| Formula | Space group | Method | Result |
|---|---|---|---|
| Ni2InS3 | P-3m1 | DFT (r2SCAN) | magnetization M 0.0 μB/atom |
| AgPt2F11 (silver platinum fluoride) | No. 140 | hybrid DFT (HSE06) | calculated electronic band gap 0.8 eV |
| Ba6Te3SeS2 | C2/m | r²SCAN+rVV10 | elastic stiffness C44 30.6 GPa; elastic stiffness C55 30.6 GPa; elastic stiffness C66 21.8 GPa; elastic stiffness C15 -10.8 GPa; elastic stiffness C25 10.8 GPa; elastic stiffness C35 0.0 GPa |
| NiAu2GaO6 (nickel gold gallium oxide) | No. 15 | r²SCAN+U | occupation n_3d per Ni atom 8.1; centroid of the occupied Ni 3d PDOS (E_VBM = 0) -3.47 eV; occupation n_5d per Au atom 8.8; centroid of the occupied Au 5d PDOS (E_VBM = 0) -3.89 eV; occupation n_4s per Ga atom 0.5; centroid of the occupied Ga 4s PDOS (E_VBM = 0) -6.08 eV |
| Li2NpPuN4 (lithium neptunium plutonium nitride) | No. 119 | DFT (r2SCAN) | electron DOS effective mass 3.3 mₑ; 300 K effective density of conduction-band states NC 1.5e+20 cm⁻³; energy offset of the next same-spin conduction band 0.20 eV; energy offset to the CBM of the other spin channel 0.92 eV; hole effective mass mp* 0.47 mₑ; DOS effective mass m*_DOS (holes) 0.52 mₑ |
| Ba-Ag-Zn compound Ba3Ag2Zn2 | No. 71 | DFT (r2SCAN) | E_form -0.2 eV per atom |
| ScPt9Sb2 | P4/mmm | DFT (r2SCAN) | absorptive part of the interband relative permittivity at 3 eV 23; absorptive part of the interband relative permittivity at 5 eV 9.3 |
| Ti-Ru-Pt compound Ti2RuPt | No. 63 | DFT (r2SCAN) | plasma frequency ωp 3.65 eV; vF,rms 3.30 ×10⁵ m/s; ρ·λ 13.1 ×10⁻¹⁶ Ω m²; lowest free-carrier plasma energy 2.99 eV; maximum plasma frequency 3.97 eV; ρλ product along the best axis 10.8 ×10⁻¹⁶ Ω m² |
| Sr2PdCu3Sn4 | P-4m2 | DFT (r2SCAN) | bandwidth of hyperbolic dispersion 0.00 eV; mean imaginary part of the interband dielectric function from 800 to 2500 nm 33 |
| Zr-Cu-Al compound Zr4CuAl2 | No. 107 | DFT (r2SCAN) | resistivity × MFP, worst axis 37.7 ×10⁻¹⁶ Ω m² |
| Ba-Sr-Bi compound BaSrBi | No. 129 | r²SCAN+rVV10 | elastic stiffness C11 47.2 GPa; elastic stiffness C12 17.1 GPa; elastic stiffness C13 11.8 GPa; elastic stiffness C33 64.0 GPa; elastic stiffness C44 14.0 GPa; elastic stiffness C66 27.9 GPa |
| YFeGe2O7 | C2/m | r²SCAN+U | shear modulus μ 30.5 GPa; Young's modulus 84.2 GPa; negative ratio of transverse to axial strain 0.38; theoretical density 4.90 g cm⁻³; B 107 GPa; universal anisotropy index A^U 12 |